AgBiIn4S8 (R3m) | HSE06 | electronic permittivity: 7.10 | refractive index: 2.67 | birefringence: 0.090 | reflectance below the gap: 0.206 | electronic polarisability: 53.7 Å³ per formula unit
Sr2YCu2AlO7 (Ima2) | HSE06 | electronic permittivity: 4.00 | refractive index: 2.00 | birefringence: 0.203 | reflectance below the gap: 0.111 | electronic polarisability: 19.8 Å³ per formula unit
KIn5S8 (C2/m) | r²SCAN (remark: has imaginary modes) | electronic permittivity: 6.11 | refractive index: 2.47 | birefringence: 0.109 | reflectance below the gap: 0.180 | electronic polarisability: 50.5 Å³ per formula unit | highest polar longitudinal frequency: 368 cm-1
BOS (P1) | HSE06 | electronic permittivity: 3.81 | refractive index: 1.95 | birefringence: 0.751 | reflectance below the gap: 0.104 | electronic polarisability: 5.09 Å³ per formula unit
θ-aluminum fluoride | HSE06 | electronic permittivity: 1.83 | refractive index: 1.35 | birefringence: 0.003 | reflectance below the gap: 0.022 | electronic polarisability: 2.42 Å³ per formula unit; vs measured: AlF3 (R-3c): refractive index = 1.38 (average index)
silicon phosphide (C2/m) | HSE06 | electronic permittivity: 8.12 | refractive index: 2.85 | birefringence: 0.533 | reflectance below the gap: 0.231 | electronic polarisability: 6.96 Å³ per formula unit
YAuSe2 (Pmn21) | HSE06 | electronic permittivity: 7.94 | refractive index: 2.82 | birefringence: 0.251 | reflectance below the gap: 0.227 | electronic polarisability: 16.6 Å³ per formula unit
Ag2Cu3F8 (C2/m) | r²SCAN and HSE06 | electronic permittivity: 2.55 | ionic permittivity: 4.04 | refractive index: 1.60 | birefringence: 0.100 | reflectance below the gap: 0.053 | electronic polarisability: 14.5 Å³ per formula unit
RbCa(NH2)3 (C2/c) | r²SCAN (remark: has imaginary modes) | electronic permittivity: 2.72 | refractive index: 1.65 | birefringence: 0.096 | reflectance below the gap: 0.060 | electronic polarisability: 11.2 Å³ per formula unit | highest polar longitudinal frequency: 3493 cm-1
Rb2Pd(NO2)2Cl2 (Cmce) | HSE06 | electronic permittivity: 2.85 | refractive index: 1.69 | birefringence: 0.051 | reflectance below the gap: 0.066 | electronic polarisability: 20.5 Å³ per formula unit
CuMg2(PO4)2 (P-1) | r²SCAN and HSE06 | electronic permittivity: 2.75 | ionic permittivity: 3.34 | refractive index: 1.66 | birefringence: 0.110 | reflectance below the gap: 0.061 | electronic polarisability: 12.6 Å³ per formula unit
wolframite-type iron vanadate | r²SCAN+U and HSE06 | electronic permittivity: 7.09 | ionic permittivity: 30.2 | refractive index: 2.66 | birefringence: 0.365 | reflectance below the gap: 0.206 | electronic polarisability: 9.52 Å³ per formula unit
GaAl2As3 (Cc) | r²SCAN | electronic permittivity: 9.15 | ionic permittivity: 2.02 | refractive index: 3.02 | birefringence: 0.004 | reflectance below the gap: 0.253 | electronic polarisability: 23.9 Å³ per formula unit
ThTa2O7 (C2/m) | HSE06 | electronic permittivity: 4.64 | refractive index: 2.15 | birefringence: 0.139 | reflectance below the gap: 0.134 | electronic polarisability: 16.4 Å³ per formula unit
FeON (I4/mmm) | r²SCAN and PBEsol+U | electronic permittivity: 10.4 | ionic permittivity: 24.7 | refractive index: 3.23 | birefringence: 1.493 | reflectance below the gap: 0.278 | electronic polarisability: 5.73 Å³ per formula unit
MgRuF6 (P-31c) | HSE06 | electronic permittivity: 2.43 | refractive index: 1.56 | birefringence: 0.015 | reflectance below the gap: 0.048 | electronic polarisability: 7.47 Å³ per formula unit
cesium tetrabromogallate (Pnma) | r²SCAN and r²SCAN+rVV10 (remark: has imaginary modes) | electronic permittivity: 2.92 | refractive index: 1.71 | birefringence: 0.008 | reflectance below the gap: 0.069 | electronic polarisability: 20.5 Å³ per formula unit | highest polar longitudinal frequency: 301 cm-1
Sr3LaTa3O12 (R3m) | r²SCAN (remark: has imaginary modes) | electronic permittivity: 4.55 | refractive index: 2.13 | birefringence: 0.060 | reflectance below the gap: 0.131 | electronic polarisability: 32.3 Å³ per formula unit | highest polar longitudinal frequency: 895 cm-1
Ba2InO3Cl (P4/nmm) | HSE06 | electronic permittivity: 3.66 | refractive index: 1.91 | birefringence: 0.016 | reflectance below the gap: 0.098 | electronic polarisability: 15.2 Å³ per formula unit
WTeO6 (R-3) | r²SCAN | electronic permittivity: 5.32 | ionic permittivity: 29.1 | refractive index: 2.31 | birefringence: 0.059 | reflectance below the gap: 0.156 | electronic polarisability: 13.7 Å³ per formula unit
potassium uranate (I4/mmm) | r²SCAN | electronic permittivity: 3.56 | ionic permittivity: 8.34 | refractive index: 1.89 | birefringence: 0.246 | reflectance below the gap: 0.094 | electronic polarisability: 13.7 Å³ per formula unit
CaCoF6 (R-3) | HSE06 | electronic permittivity: 2.48 | refractive index: 1.58 | birefringence: 0.012 | reflectance below the gap: 0.050 | electronic polarisability: 8.28 Å³ per formula unit
Ba5V3O12F (P63/m) | r²SCAN | electronic permittivity: 3.25 | ionic permittivity: 7.18 | refractive index: 1.80 | birefringence: 0.018 | reflectance below the gap: 0.082 | electronic polarisability: 38.1 Å³ per formula unit
Mg3Ti9O20 (P1) | HSE06 | electronic permittivity: 4.98 | refractive index: 2.23 | birefringence: 0.186 | reflectance below the gap: 0.145 | electronic polarisability: 50.1 Å³ per formula unit